Calculated properties

Within LDA, Se (P3121, trigonal) (remark: doubtful: the gap is so narrow that the bands may be inverted) is found to have a hole mass (harmonic mean over directions) of 0.125 m_e. In experiments on Se (P3121), the hole mass is 1.4 m_e (trigonal, density-of-states).
Within PBE, BiPTa2O4S4 (Cm, monoclinic) (remark: doubtful) is found to have a hole mass (harmonic mean over directions) of 3.054 m_e.
KYZr2O6 (P4/mmm, tetragonal) was studied in r2SCAN, where its hole mass (harmonic mean over directions) equals 1.615 m_e.
Si3GeO8 (R-3, rhombohedral) (ε_biax = +1.5% in the (0001) plane) was studied in rev-vdW-DF2, where its hole mass (harmonic mean over directions) equals 1.363 m_e.
KCuO (I4/mmm, tetragonal) (using the RbCuO cell parameters) was studied in PBEsol (remark: doubtful), where its hole mass (harmonic mean over directions) equals 4.743 m_e.
Ruddlesden-Popper Sr2ZrO4 (I4/mmm) was studied in GLLB-SC (remark: doubtful), where its hole mass (harmonic mean over directions) equals 1.721 m_e.
Within BLYP+D3(BJ), Mg2CdZnTe4 (P3m1, trigonal) is found to have a hole mass (harmonic mean over directions) of 0.341 m_e, a shear modulus (Hill average) of 12.57 GPa, a Young's modulus (Hill average) of 34.37 GPa, an elastic constant C11 of 60.42 GPa and an elastic constant C12 of 36.85 GPa.
cubic Ba2BiTaO6 (uniaxial strain ε = -0.75% along [001]) was studied in PBE, where its hole mass (harmonic mean over directions) equals 0.365 m_e, its energy relative to the unstrained cell equals 0.727 meV/atom and its uniaxial stress, positive in tension equals -1.744 GPa.
Within PBEsol+U, Ca2TiSnO6 (P4mm, tetragonal) (remark: doubtful) is found to have a hole mass (harmonic mean over directions) of 1.570 m_e.
Within PBE, LaTiTaO6 (Pna21, orthorhombic) (ε_biax = -0.75% in the (001) plane) (remark: doubtful) is found to have a hole mass (harmonic mean over directions) of 1.894 m_e.
Within PBE, In2GaAl4P7 (Imm2) (-1% biaxial strain in the (001) plane) is found to have a hole mass (harmonic mean over directions) of 0.359 m_e, an energy relative to the unstrained cell of 1.649 meV/atom and a mean in-plane stress, positive in tension of -1.180 GPa.
Within PBEsol, BaSrHf2O6 (Amm2, orthorhombic) (remark: doubtful) is found to have a hole mass (harmonic mean over directions) of 1.262 m_e.
Cd2InGa3O8 (R-3m, rhombohedral) was studied in r²SCAN+D3(BJ) (remark: doubtful), where its hole mass (harmonic mean over directions) equals 2.396 m_e.
Cd3ZnSe4 (Pm, monoclinic) (ε = +2.4% along [100], all other strain components zero) was studied in PBEsol, where its hole mass (harmonic mean over directions) equals 0.170 m_e, its energy relative to the unstrained cell equals 3.798 meV/atom and its uniaxial stress, positive in tension equals 2.130 GPa.
Al8As7Sb (Pm, monoclinic) was studied in r2SCAN, where its hole mass (harmonic mean over directions) equals 0.329 m_e.
Within GFN1-xTB (tight binding), WMo3S8 (P-6m2, hexagonal) (uniaxial strain ε = +0.75% along [11-20]) is found to have a hole mass (harmonic mean over directions) of 0.999 m_e.